Computed values

HfO2 (space group Pca21), Zr on Hf's site next to a vacancy of O, charge -1, spin 1/2, on the O site with 4 Hf at a mean 2.18 Å, about C1 symmetry, nucleus: O with 3 Hf at 2.11 to 2.22 Å and 1 Zr at 2.16 Å, 2.16 Å from the atom with the most spin by DD-PBE0 on HSE06 geometries (remark: the electron may be partly the host's own) -> isotropic ¹⁷O hyperfine coupling a -3.29 MHz, axial ¹⁷O hyperfine coupling b (A∥ = a + 2b) -2.62 MHz, quadrupole coupling eQVzz/h of ¹⁷O -1.41 MHz, net spin on the atom (in its Voronoi cell) 0.041 electrons